Simulation summary

compound; space group; case; theory; remark; smallest-magnitude principal value of the ¹⁷O hyperfine tensor [MHz]; intermediate-magnitude principal value of the ¹⁷O hyperfine tensor [MHz]; ¹⁷O principal hyperfine coupling constant (largest in magnitude) [MHz]; core spin-polarisation contribution to A_iso(¹⁷O) [MHz]
alpha-Al2O3; R-3c; F on O's site next to Y on Al's site, charge 0, spin 1/2, about C1 symmetry, nucleus: O with 3 Al at 1.77 to 1.91 Å and 1 Y at 2.22 Å, 2.22 Å from the atom with the most spin; HSE; this charge is never the stable one; -48.8; -49.1; -72.7; 4.68
monoclinic HfO2; P21/c; Sr on Hf's site next to interstitial Cu, charge +2, spin 1/2, about C1 symmetry, nucleus: O with 1 O at 2.09 Å and 4 Hf at 2.15 to 2.45 Å, 2.09 Å from the atom with the most spin; HSE; -; -8.97; -9.88; -207; 56.3
monoclinic ZrO₂; -; Mg-on-Zr substitution complexed with a Ta-on-Zr substitution, charge -2, spin 1/2, about C1 symmetry, nucleus: O with 1 Zr at 1.98 Å, 1 Ta at 2.00 Å and 1 Mg at 2.16 Å, 2.0 Å from the atom with the most spin; HSE; -; 0.94; 7.80; 8.99; -0.34
monoclinic Ga₂O₃; -; Fe-on-Ga substitution complexed with a S-on-O substitution, charge 0, spin 5/2, on the O site with 3 Ga at a mean 1.91 Å and the Ga site with 6 O at a mean 2.00 Å, about C1 symmetry, nucleus: O with 2 Ga at 1.83 to 1.93 Å and 1 Fe at 1.97 Å, 1.97 Å from the atom with the most spin; HSE; -; -11.0; -13.6; -20.5; 3.54
HfZrO4; Pc; Sc on Hf's site next to Si on Hf's site, polar orthorhombic phase, Hf and Zr in alternate (001) planes, charge 0, spin 1/2, about C1 symmetry, nucleus: O with 1 Si at 1.88 Å, 1 Hf at 2.10 Å and 1 Zr at 2.24 Å, 2.21 Å from the atom with the most spin; HSE; a lower, rearranged state exists; -12.4; -13.1; -137; 35.3